{"formula": "monoclinic Al2O3 (100)/face-centered cubic Al (100) interface", "xc": "r²SCAN+rVV10", "remark": "an idealized interface; this method failed its lab check", "inverse interface capacitance with frozen ions [m²/F]": 4.9, "added equivalent oxide thickness with frozen ions [Å]": 1.7}